| Crystal | Symmetry | Case | Method | Remark | Result |
|---|---|---|---|---|---|
| α-quartz SiO2(0001) with 9.7 geminal OH groups per nm² | - | etch step (*O)2SiF2 + HF(g) + NH3(g) → (*O)SiF3 + *OH + NH3(g) (HF breaking the Si-O back bond, with NH3 as the proton's relay), 1.44 nm² supercell | r2SCAN+rVV10 | the saddle covers only a later part of the step | Bader charge of the reacting O atom at the transition state -1.55 e; Bader charge of the reacting Si atom at the transition state 3.38 e; Bader charge of the reacting F atom at the transition state -0.87 e; Bader charge of the reacting N atom at the transition state -1.10 e |
| interstitial H near the interface of Al2SiO5 on GaN(0001) | - | 2.8 Å into the amorphous Al2SiO5 from interface 2, the N face, (000-1), of GaN against Al2SiO5, bonded to 1 O at charge +1, bonded to 1 Al at charge -1 | HSE06 | one site in one model; one charge is only metastable; its depth differs with its charge; this method missed its lab check | transition level above valence band of GaN (+1/0) 5.62 eV; transition level below conduction band of GaN (+1/0) -2.41 eV; transition level above valence band of amorphous Al2SiO5 (+1/0) 6.53 eV; transition level below conduction band of amorphous Al2SiO5 (+1/0) -0.81 eV; transition level above valence band of GaN (+1/-1) 3.56 eV; transition level below conduction band of GaN (+1/-1) -0.35 eV |
| non-crystalline In-Ga oxide of metal composition In:Ga = 1:5 | - | O atom (neighbours Ga at 1.82 Å (which has 4 O), Ga at 1.89 Å (4 O), Ga at 2.12 Å (5 O); 2.59 Å from the defect) at an O vacancy (charge 0; the missing O was bonded to 3 Ga; nearest metals Ga at 1.4 Å, Ga at 1.7 Å, Ga at 2.1 Å, Ga at 3.1 Å and Ga at 3.6 Å), spectrum broadened by 1 eV, photon energies calibrated using the experimental ZnO peak | r2SCAN with a full core hole | such values missed their lab check; a learned potential made the glass | onset of the O K-edge absorption (where the cross-section reaches 0.25 Mb) 531.25 eV; centroid of the O K-edge absorption (over 528 to 548 eV) 539.04 eV; peak energy of the O K-edge absorption (1st of 4 peaks) 531.8 eV; peak energy of the O K-edge absorption (2nd of 4 peaks) 534.6 eV; peak energy of the O K-edge absorption (3rd of 4 peaks) 541.6 eV; peak energy of the O K-edge absorption (4th of 4 peaks) 544.0 eV |
| bare Mo(110) | - | O atom (bonded to C; one of 3 alike) of intact adsorbed Cr(CO)6, coverage 0.89 per nm² | r2SCAN+rVV10 | - | bond length O-C 1.14 Å; height above the adsorbate-free surface's top heavy atom 4.2 Å |
| MgZnO2 (Pmc21) with W on 6.25% of the Mg sites (1.3×10²¹ cm⁻³) | - | ordered alloy, periodic array of neutral dopants, at the undoped r2SCAN lattice, site symmetry m, no spin-orbit coupling | HSE06 on r2SCAN geometries | not checked against measurements; another form is close in energy, and other methods may prefer it | mean energy of the majority-spin W d level in the conduction band (above the valence band edge) 6.02 eV; bottom of the majority-spin W d level in the conduction band (above the valence band edge) 5.85 eV; top of the majority-spin W d level in the conduction band (above the valence band edge) 6.22 eV; filling of the majority-spin W d level in the conduction band 0.0 %; share on W of the majority-spin W d level in the conduction band 58 % |
| amorphous In-Zn oxide (In:Zn = 1:5) | - | In atom (bonded to 4 O and 1 H; to 5 O without the defect; 1.82 Å from the defect) at an O vacancy holding one H (charge -1; as H on metal; the missing O was bonded to 1 In and 3 Zn; nearest metals Zn at 1.7 Å, Zn at 1.9 Å, In at 2.1 Å, Zn at 2.6 Å and Zn at 2.9 Å) | HSE06 on r2SCAN geometries | such values missed their lab check, which had only other elements; a learned potential made the glass; it may ionize in a larger cell; metals trap two of the electrons, and in HSE06 such forms are almost never as stable as charge +1 | quadrupole coupling C_Q of ¹¹⁵In -335 MHz |
| thermal ALD of MoSi2 on Si-terminated tetragonal MoSi2(112) from MoH2Cp2, then Si2Cl6, then H2 | - | doses: 10 Pa for 2 s then 100 Pa for 10 s then 100 Pa for 10 s, with 5 s purges | a mean-field microkinetic model on optB88-vdW//rev-vdW-DF2 (worse than guessing on published processes) | this model missed its lab check; growth from the precursor alone may be false; the model has no sink for the precursor's carbon, so any that stays limits growth; some by-products' volatility is assumed; no growth of MoSi2; that may be false, as this functional puts deposition too far uphill | net Mo growth per cycle (100 °C) 0.00 atoms/nm²; net Si growth per cycle (100 °C) 0.00 atoms/nm²; net Mo growth per cycle (200 °C) 0.00 atoms/nm²; net Si growth per cycle (200 °C) 0.00 atoms/nm² |
| ordered Hf0.5Zr0.5O2 | Pc, No. 7 | substitutional fluorine impurity at the oxygen site complexed with a substitutional titanium impurity at the hafnium site, polar orthorhombic phase, Hf and Zr in alternate (001) planes, charge 0, spin 1/2, on the O site with 2 Hf and 1 Zr at a mean 2.11 Å, about C1 symmetry, nucleus: Hf with 7 O at 2.02 to 2.29 Å, 3.72 Å from the atom with the most spin | PBEsol on HSE06 geometries | - | net spin on the atom (in its Voronoi cell) 0.004 electrons |
| first transition state in the aqueous cleavage of the Si-O bond of SiF3-OAl(OH)2(H2O) (a cluster model of a silicate of Al) by H3PO4 | - | 3 further explicit waters, etchant at 1 mol/L, associative path; at this point: Si-O forms and H transfer | B3LYP-D4/C-PCM | - | Si-O distance (bond to the leaving group) 1.561 Å; magnitude of the imaginary frequency 41 cm-1; Si-O distance (forming bond) 2.378 Å; angle between the forming bond and the bond to the leaving group 87 degrees |
| β-gallium(III) oxide | C2/m, No. 12 | substitutional antimony impurity at the gallium site, charge +1, spin 1/2, on the Ga site with 6 O at a mean 2.00 Å, about Cs symmetry, nucleus: Ga with 4 O at 1.82 to 1.89 Å, 3.51 Å from the atom with the most spin, mean of 3 alike | HSE06 | this charge is never the stable one; the isotropic part lacks core polarization | principal ⁶⁹Ga hyperfine value (smallest in size) 25.0 MHz; principal ⁶⁹Ga hyperfine value (middle in size) 25.4 MHz; principal ⁶⁹Ga hyperfine value (largest in size) 29.1 MHz |
| wurtzite gallium nitride | P63mc, No. 186 | substitutional aluminum impurity at the gallium site complexed with the beryllium interstitial, charge +2, Cs symmetry, local vibrational mode: the 6th highest of 10 found about its light atoms, in a phonon gap | r2SCAN | its lab check passed, but had no case like this; further local modes may be missing | harmonic wavenumber 468 cm-1; harmonic wavenumber (¹⁵N in place of ¹⁴N at an N 1.67 Å from the defect's Be) 463 cm-1 |
| TiN(001)/a-HfO2/TiN(001) MIM structure | - | Ti atom (bonded to 1 O at 2.01 Å and 5 N at 2.05 to 2.14 Å; bonded to the added O; in the electrode's outer plane) at interstitial O (1.9 Å into the amorphous HfO2 from the electrode's outer plane) in a stack | r2SCAN ΔSCF | atoms' shifts narrowly missed their lab check; one small model of the interface; the stack has a lower, rebuilt form; includes a wider rearrangement of the stack; atoms move off their sites | core-level Ti 2p binding-energy shift (relative to the same atom without the defect) 0.13 eV |
| hydroxylated hexagonal La2O3(0001) surface with 10.0 OH/nm² | - | reaction O-H* + O-La(C5H5)2* → (O)2La(C5H5)* + CpH (later ligand exchange; following O-H* + LaCp3 → O-La(C5H5)2* + CpH; the grafted La is bonded to one O and two OH of the surface), 1.20 nm² supercell | r2SCAN+rVV10 | not checked against measurements | reaction energy (to the separated products) 1.81 eV; reaction energy (to the separated products, at the best site found) 1.75 eV; reaction energy (to the adsorbed products, before desorption) 1.05 eV; desorption energy of the gaseous product 0.76 eV |
| B3 aluminum arsenide | - | substitutional beryllium impurity at the aluminum site complexed with a substitutional tellurium impurity at the arsenic site, charge 0, C3v symmetry, local vibrational mode: the only one, 2-fold degenerate | RPBE at r2SCAN's lattice | - | harmonic wavenumber (64-site cell, one k-point) 515 cm-1 |
| Ru | P63/mmc | ordered alloy with Mn on 1 of 16 Ru sites, neutral Ru15Mn cell of symmetry P-6m2, in tension along [0001], other stresses relaxed | r2SCAN | - | distance between the Ru-Ru neighbours that the load stretches most (at 0% tensile strain) 2.644 Å; distance between the Ru-Ru neighbours that the load stretches most (at 1% tensile strain) 2.660 Å; distance between the Ru-Ru neighbours that the load stretches most (at 2.5% tensile strain) 2.685 Å; distance between the Ru-Ru neighbours that the load stretches most (at 5% tensile strain) 2.730 Å; distance between the Ru-Ru neighbours that the load stretches most (at 7.5% tensile strain) 2.794 Å; distance between the Ru-Ru neighbours that the load stretches most (at 8.8% tensile strain) 2.851 Å |
| ZnInGaO4 | R3m | Li on Ga's site, ordered model, charge -2, no free-carrier scattering, 1e20 defects/cm³ | HSE06 (partly with r2SCAN force constants) + T-matrix and Boltzmann transport | the same calculation in r2SCAN missed its lab check on dopants that give free carriers; the defect's scattering is probably a little low; the real, disordered material conducts heat much less well | mean phonon-defect scattering rate (0.5 THz) 0.042 ns⁻¹ |